Computed values

| Compound | Case | Method | Remark | N 1s binding energy (referenced to the vacuum level of the adsorbate-free surface, calibrated to one measured line) [eV] |
|---|---|---|---|---|
| hydroxylated m-HfO$_2$(-111) with terminal and bridging OH coverages of 2.3 and 2.3 nm⁻² | N atom (bonded to 2 C and Al) of intact adsorbed Al(NMe2)3, at a coverage of 0.76/nm² | HSE06 ΔSCF on r²SCAN+rVV10 geometries | its lab check passed, but had no case like this | 402.18 |